Computed values

When orthorhombic ordered Li₀.₅Na₀.₅NbO₃ (Pmm2) is calculated with SG4 (remark: doubtful), the hole mass (harmonic mean over directions) is 1.781 m_e.

We ran r²SCAN on monoclinic ordered PbSnTe₀.₅S₀.₅Se (Pm) (remark: doubtful: the gap is so narrow that the bands may be inverted) and found that its hole mass (harmonic mean over directions) is 0.145 m_e.

When trigonal NaLiMgS₂ (P3m1) is calculated with r²SCAN (remark: doubtful), the hole mass (harmonic mean over directions) is 1.106 m_e.

When Cd6SeTe5 (P-4m2) is calculated with TASK, the hole mass (harmonic mean over directions) is 0.276 m_e.

When Cs4Au2HCl (P2/m) is calculated with LMBJ, the hole mass (harmonic mean over directions) is 1.287 m_e.

When monoclinic KLaTi₂O₆ (C2/m) is calculated with r2SCAN+D3(BJ)-ATM (remark: doubtful), the hole mass (harmonic mean over directions) is 1.466 m_e.

We ran LAK on trigonal SrInGeH (P3m1) and found that its hole mass (harmonic mean over directions) is 0.155 m_e.

We ran r²SCAN on cubic BaSrScAsO₆ (F4̄3m) (remark: doubtful) and found that its hole mass (harmonic mean over directions) is 1.244 m_e.

We ran vdW-DF-cx on orthorhombic ordered Mg₀.₂₅Cd₀.₇₅Se₀.₂₅Te₀.₇₅ (Pmm2) and found that its hole mass (harmonic mean over directions) is 0.209 m_e.

We ran GGA-PBEsol on rhombohedral Pb₃CdSe₂Te₂ (R3m) and found that its hole mass (harmonic mean over directions) is 0.267 m_e, its shear modulus (Hill average) is 20.68 GPa, its Young's modulus (Hill average) is 54.78 GPa, its elastic constant C11 is 77.26 GPa and its elastic constant C12 is 38.62 GPa.

When trigonal B₄NP₃ (P3m1) is calculated with DFT-LDA, the hole mass (harmonic mean over directions) is 0.357 m_e.

When orthorhombic Sr₂CuAg₃Te₄ (C222) is calculated with revTPSS, the hole mass (harmonic mean over directions) is 0.456 m_e.

We ran AK13 on CsIrSe2 (P-3m1) and found that its hole mass (harmonic mean over directions) is 0.955 m_e.

When triclinic ordered Ca₃Al₁.₅Ga₀.₅As₄ (P1) is calculated with GGA-PBEsol, the hole mass (harmonic mean over directions) is 0.231 m_e, the shear modulus (Hill average) is 31.36 GPa, the Young's modulus (Hill average) is 78.50 GPa, the highest zone-centre vibration of the computed cell is 362.6 cm⁻¹, the energy of mixing from Ca3Al2As4 and Ca3Ga2As4 in the C2/c structure is 0.093 meV/atom and the Poisson's ratio (Hill average) is 0.252.

When LiNaAlGaS4 (I-4) is calculated with WC, the hole mass (harmonic mean over directions) is 0.675 m_e, the highest zone-centre vibration of the computed cell is 450.5 cm⁻¹ and the energy of mixing from LiNaAl2S4 and LiNaGa2S4 in the I-4 structure is 4.236 meV/atom.

When monoclinic CuInSO (C2/m) is calculated with TM (remark: doubtful), the hole mass (harmonic mean over directions) is 0.971 m_e.

When monoclinic ordered Al₀.₅In₀.₅Se₂ (C2/m) is calculated with PBEsol+D3(BJ), the hole mass (harmonic mean over directions) is 0.579 m_e.

When trigonal InGaAl₄P₆ (P3m1) is calculated with HLE17, the hole mass (harmonic mean over directions) is 0.451 m_e.

When tetragonal Li₂AgSbS₄ (I4̄2m) is calculated with HSE (remark: doubtful), the hole mass (harmonic mean over directions) is 1.889 m_e.

We ran r²SCAN on orthorhombic ordered Cd₀.₂₅Zn₀.₇₅Te₀.₅S₀.₅ (Amm2) and found that its hole mass (harmonic mean over directions) is 0.324 m_e, its highest zone-centre vibration of the computed cell is 276.3 cm⁻¹ and its energy of mixing from CdZn3S4 and CdZn3Te4 in the Amm2 structure is 55.97 meV/atom.

We ran r²SCAN on monoclinic ordered KI₀.₅Br₁.₅ (C2/m) (remark: doubtful) and found that its hole mass (harmonic mean over directions) is 3.073 m_e.

We ran GGA-PBEsol on Na2TiWN4 (I-4) (remark: doubtful) and found that its hole mass (harmonic mean over directions) is 1.290 m_e.

When triclinic RbSnGaF₆ (P1) is calculated with GGA-PBEsol (remark: doubtful), the hole mass (harmonic mean over directions) is 2.419 m_e.

We ran r²SCAN on hexagonal RbAgS (P6₃/mmc) and found that its hole mass (harmonic mean over directions) is 0.244 m_e.

When trigonal BaTlO₆I (P312) is calculated with HISS+SOC (remark: doubtful), the hole mass (harmonic mean over directions) is 7.352 m_e.

When rhombohedral LiAg₃TiSeS₃ (R3m) is calculated with PBEsol+U, the hole mass (harmonic mean over directions) is 0.619 m_e, the shear modulus (Hill average) is 12.85 GPa, the Young's modulus (Hill average) is 34.37 GPa, the highest zone-centre vibration of the computed cell is 356.4 cm⁻¹, the Poisson's ratio (Hill average) is 0.338 and the longitudinal speed of sound in a polycrystal is 3.428 km/s.

We ran AM05 on monoclinic ordered Sc₂Te₀.₅Se₂.₅ (C2) and found that its hole mass (harmonic mean over directions) is 0.351 m_e and its energy of mixing from Sc2Se3 and Sc2Te3 in the R-3c structure is 14.10 meV/atom.

When rhombohedral ordered In₀.₆Al₀.₄P (R3m) is calculated with GGA-PBEsol, the hole mass (harmonic mean over directions) is 0.236 m_e, the shear modulus (Hill average) is 36.49 GPa, the Young's modulus (Hill average) is 93.98 GPa, the elastic constant C11 is 129.1 GPa and the elastic constant C12 is 49.25 GPa.

When Cd2PCl2 (C2/m) is calculated with r²SCAN (remark: doubtful), the hole mass (harmonic mean over directions) is 0.981 m_e.

We ran GGA-PBEsol on RbTlGeCl5Br (Imm2) (remark: doubtful) and found that its hole mass (harmonic mean over directions) is 1.210 m_e.

We ran vdW-DF-cx on trigonal SrCa₂F₆ (P3̄1m) (remark: doubtful) and found that its hole mass (harmonic mean over directions) is 3.323 m_e.

We ran mBJ on Na2AgBi (Cmcm) (remark: doubtful) and found that its hole mass (harmonic mean over directions) is 0.604 m_e.